Computed values

the gas-phase dissociative ionization e⁻ + SiMe3I → SiMe2I + CH3⁺ + 2 e⁻ by PBE0-D3(BJ)//ωB97X-D3(BJ) (remark: not checked against measurements) -> 0 K thermochemical limit for the reaction 13.72 eV
the gas-phase ion-pair formation e⁻ + GaH2(NMe2) → GaH(NMe2)⁺ + H⁻ + e⁻ by B2GP-PLYP-D3(BJ)//ωB97X-D3(BJ) (remark: not checked against measurements) -> 0 K thermochemical limit for the reaction 9.41 eV
the gas-phase dissociative ionization e⁻ + GeI4 → GeI3 + I⁺ + 2 e⁻ by PBE0-D3(BJ)//ωB97X-D3(BJ) (remark: not checked against measurements) -> 0 K thermochemical limit for the reaction 12.64 eV
gas-phase dissociative electron attachment e⁻ + MoCl5(SMe2) → MoCl5⁻ + Me2S by PBE0-D3(BJ)//ωB97X-D3(BJ) (remark: not checked against measurements) -> 0 K thermochemical limit for the reaction -3.19 eV